r2SCAN run on HfY2P3 in C2/m finished: cell volume per atom = 20.9 Å^3/atom
HSEsol run on L12 trinickel silicide, substitutional indium impurity at the nickel site, 1 of 24 replaced finished: DOS within ~0.4 eV of EF = 0.267 states/eV per atom
MACE-MPA-0 (machine-learned potential) run on Ag3Cu5Pd in Imm2 finished: transverse elastic wave velocity in the polycrystal = 1.894 km/s, Debye temperature derived from elastic moduli = 260.4 K
MACE-MPA-0 (machine-learned potential) run on LaN2 in C2/c finished: ΔHf = -0.94 eV/atom
PET-OMat-S (machine-learned potential) run on (110) ZnAu2Ni surface in P4mm, 6.0 Å thick film finished: E_surf = 1.03 J m-2
vdW-DF run on (11-20) Ge2Si7C surface in R3m, 5.6 Å thick film (remark: doubtful: it includes the strain energy of another functional's geometry) finished: E_surf = 1.01 J m-2
r2SCAN+D3(BJ) run on (11-20) Sc2N surface in P63mc, 8.0 Å thick film finished: work function Φ = 3.10 eV
PBEsol run on AlGaAs2 in Cm, neutral vacant aluminum site, cell size N_atoms = 40 finished: average outward breathing displacement of the defect's nearest neighbours = 0.058 Å, largest displacement of a host atom = 0.576 Å